First-principles data

## hexagonal TaB2, Ca substituting for Ta (CaTa), 1-in-24 replacement
PET-MAD-S 1.6 (machine-learned potential) results
ΔE_sub: 0.76 eV

## A15 AuNb3, Rh substituting for Au (RhAu), 1-in-8 replacement
r²SCAN results
ΔE_sub: -0.79 eV

## GaHf3N2 [P6_3/mmc], P substituting for N (PN), 1-in-16 replacement
HSE results
ΔE_sub: 2.79 eV

## Ga4CdSb4Se [Cm], Te substituting for Sb (TeSb) (site 2 of 4), 1-in-12 replacement
PET-OMat-S (machine-learned potential) results
ΔE_sub: -0.14 eV

## InTi2 [I4/mmm], vanadium substituting for Ti, 1-in-18 replacement
HSE results
remark: doubtful: the cells may be in different spin or electronic states, so their differences needn't come from the stated change
ΔE_sub: -0.90 eV

## NbS [P3m1], Ba substituting for Nb, 1 in 18
GGA-PBEsol results
ΔE_sub: 2.57 eV

## ordered Hg0.8Zn0.2Se0.2Te0.8 [I-4], Cd substituting for Hg (CdHg), 1-in-12 replacement
r²SCAN results
ΔE_sub: -0.78 eV

## V2Ta2SrO11 [Cm], Nb substituting for Ta (Nb_Ta) (site 2 of 2), 1-in-4 replacement
N12 results
remark: doubtful: it includes the strain energy of another functional's geometry
ΔE_sub: 0.66 eV